Calculated properties

Compound & Case & Theory & Average nearest-neighbor distance ⟨d_NN⟩ [Å] & Separation of the film's two opposite outermost atomic planes [Å] & Separation of the closest pair of atoms [Å] \\
\hline
α-germanium telluride & (112̄0) face, 12.5 Å thick layer & PBEsol & 2.789 & 10.61 & 2.779 \\